Within transition-state theory on ωB97M-V//r2SCAN+rVV10, the reaction O-H* + O-ZrCl3* → (O)2ZrCl2* + HCl (later ligand exchange; following O-H* + ZrCl4 → O-ZrCl3* + HCl; the grafted Zr is bonded to one O and one OH of the surface) on α-cristobalite SiO₂(101) with 4.9 Q3 silanols (single Si-OH) per nm² (1.63 nm² slab cell) (remark: r2SCAN+rVV10 missed its lab check on barriers) is found to have a log10 k (k in s⁻¹) at 100 °C of 4.1, a log10 k (k in s⁻¹) at 200 °C of 5.9, a log10 k (k in s⁻¹) at 300 °C of 7.2 and a log10 k (k in s⁻¹) at 400 °C of 8.1.
The etch step (*Ge)GeCl3 → *GeCl + GeCl2(g) (GeCl2 leaving) on H-Ge(111) surface with each top Ge atom singly terminated (periodic slab with a lateral area of 1.25 nm²) was studied in transition-state theory on RPBE//r2SCAN+rVV10 (remark: r2SCAN+rVV10 missed its lab check on barriers), where its log₁₀ k at 25 °C (barrier crossing, k in s⁻¹) equals -3.0, its log₁₀ k at 250 °C (barrier crossing, k in s⁻¹) equals 3.8 and its log₁₀ k at 600 °C (barrier crossing, k in s⁻¹) equals 7.4.
Within transition-state theory on r2SCAN+rVV10, the reaction O-H* + O-AlBr2* → (O)2AlBr* + HBr (later ligand exchange; following O-H* + AlBr3 → O-AlBr2* + HBr; the grafted Al is bonded to one O and two OH of the surface) on α-Al₂O₃(0001), hydroxylated, 15.3 bridging OH groups/nm² (1.37 nm² slab cell) (remark: this method missed its lab check on barriers; the products lie above the transition state) is found to have a log10 k (k in s⁻¹) at 100 °C of 8.5, a log10 k (k in s⁻¹) at 200 °C of 9.4, a log10 k (k in s⁻¹) at 300 °C of 10.0 and a log10 k (k in s⁻¹) at 400 °C of 10.4.
Within transition-state theory on HSE06-D3(BJ)//r2SCAN+rVV10, the etch step (*Si)2(*SiH)Si• + Cl2(g) → (*Si)2(*SiH)SiCl + Cl(g) (the dangling bond taking Cl from Cl2) on Si(100)-(2×1), with one H on each dimer atom (1.18 nm² cell) (remark: this method missed its lab check on barriers; its electronic state is in doubt; semilocal DFT tends to lower or remove radicals' barriers) is found to have a base-10 logarithm of the first-order rate constant in s⁻¹ for reaction of the adsorbed reactant at 25 °C of 8.3, a base-10 logarithm of the first-order rate constant in s⁻¹ for reaction of the adsorbed reactant at 250 °C of 9.9 and a base-10 logarithm of the first-order rate constant in s⁻¹ for reaction of the adsorbed reactant at 600 °C of 10.8.
Within transition-state theory on HSE06-D3(BJ)//r2SCAN+rVV10 with a ωB97M-V cluster correction, the etch step (*N)SiF3 + HF(g) + HF(g) → *NH + HF(g) + SiF4(g) (HF breaking the last Si-N back bond, with a second HF as the proton's relay; once the site has reacted with 2 HF) on F/NH-terminated β-Si₃N₄(0001) (6.0 F/nm², 6.0 NH/nm²) (periodic slab with a lateral area of 1.50 nm²) (remark: r2SCAN+rVV10 missed its lab check on barriers) is found to have a base-10 logarithm of the first-order rate constant in s⁻¹ for reaction of the adsorbed reactant at 25 °C of -11.4, a base-10 logarithm of the first-order rate constant in s⁻¹ for reaction of the adsorbed reactant at 250 °C of -2.0 and a base-10 logarithm of the first-order rate constant in s⁻¹ for reaction of the adsorbed reactant at 600 °C of 3.0.